Ga2Se2Te in R-3m, sheet, 3 layers / optB88-vdW / average DOS within approximately ±0.2 eV of the Fermi level: 0.284 states/eV per atom
PdTe2 in P-3m1, (11-20) surface, 6.1 Å film / DFT-PBEsol / average DOS within approximately ±0.2 eV of the Fermi level: 0.383 states/eV per atom
ScAuGe (100) in No. 129, 11.9 Å film / PW91 / average DOS within approximately ±0.2 eV of the Fermi level: 0.538 states/eV per atom
Pt2Mo-type VNi₂ (001), 7.5 Å film / DFT (LDA) / average DOS within approximately ±0.2 eV of the Fermi level: 1.365 states/eV per atom
Ru (0001), 10.7 Å film / WC / average DOS within approximately ±0.2 eV of the Fermi level: 1.185 states/eV per atom
Nb₃VN₄ in No. 187 / DFT-PBEsol / average DOS within approximately ±0.2 eV of the Fermi level: 0.275 states/eV per atom
HfNbCN in R3m, (11-20) surface, 9.6 Å film / DFT-PBE (remark: doubtful) / average DOS within approximately ±0.2 eV of the Fermi level: 0.294 states/eV per atom
ZrVC₂ in No. 166 / DFT-PBEsol / average DOS within approximately ±0.2 eV of the Fermi level: 0.433 states/eV per atom / average Fermi velocity: 4.098 10⁵ m/s
ordered IrPdGe₀.₅Si₀.₅ (112̄0) in No. 156, 4.1 Å film / DFT (LDA) / average DOS within approximately ±0.2 eV of the Fermi level: 0.790 states/eV per atom
NaHg₂, slab model of the (101̄0) surface, about 14 Å thick, with Al for the outermost Hg / BLYP (remark: doubtful) / average DOS within approximately ±0.2 eV of the Fermi level: 0.462 states/eV per atom
B19 WIr (001), 9.7 Å film / optB86b-vdW / average DOS within approximately ±0.2 eV of the Fermi level: 0.854 states/eV per atom
Co₂Cu₂Al (110) in No. 44, 6.2 Å film / DFT (LDA) / average DOS within approximately ±0.2 eV of the Fermi level: 0.851 states/eV per atom / spin polarisation near the Fermi level: -47.48 % / largest on-site spin moment: 1.523 μB
CoNiCu in Imm2, (010) surface, 8.8 Å film / DFT-PBE / average DOS within approximately ±0.2 eV of the Fermi level: 1.157 states/eV per atom / spin polarisation near the Fermi level: -75.46 % / largest on-site spin moment: 1.833 μB
cubic ZrN (001), 11.4 Å film / DFT-PBEsol / average DOS within approximately ±0.2 eV of the Fermi level: 0.345 states/eV per atom
Th2Al in I4/mcm, (101) surface, 11.2 Å film / r²SCAN+SOC / average DOS within approximately ±0.2 eV of the Fermi level: 1.183 states/eV per atom
YSc₂N₃ (101̄0) in No. 164, 5.6 Å film / DFT-PBEsol / average DOS within approximately ±0.2 eV of the Fermi level: 0.458 states/eV per atom
PdRu₃ in No. 221 / PW91 / average DOS within approximately ±0.2 eV of the Fermi level: 1.169 states/eV per atom / average Fermi velocity: 5.191 10⁵ m/s
ordered WSi₁.₅Ge₀.₅ in No. 38 / DFT-PBE / average DOS within approximately ±0.2 eV of the Fermi level: 0.124 states/eV per atom
TiSi, slab model of the (010) surface, about 13 Å thick, with Zr for the outermost Ti / LDA (VWN) / average DOS within approximately ±0.2 eV of the Fermi level: 0.669 states/eV per atom
ordered Ta₀.₅Nb₀.₅, slab model of the (010) surface, about 14 Å thick ({110} on the underlying cubic axes), with Ti for the outermost Nb / LDA (VWN) / average DOS within approximately ±0.2 eV of the Fermi level: 1.522 states/eV per atom
Re (0001) in No. 194, 4.5 Å film / WC / average DOS within approximately ±0.2 eV of the Fermi level: 0.931 states/eV per atom
Co₃Ge₂ (112̄0) in No. 187, 7.9 Å film / DFT-PBE / average DOS within approximately ±0.2 eV of the Fermi level: 1.070 states/eV per atom / spin polarisation near the Fermi level: -42.46 % / largest on-site spin moment: 1.112 μB
yuanjiangite (AuSn) / DFT (LDA) / average DOS within approximately ±0.2 eV of the Fermi level: 0.314 states/eV per atom / average Fermi velocity: 11.69 10⁵ m/s
Cu (111), 8.2 Å film / DFT-PBEsol / average DOS within approximately ±0.2 eV of the Fermi level: 0.330 states/eV per atom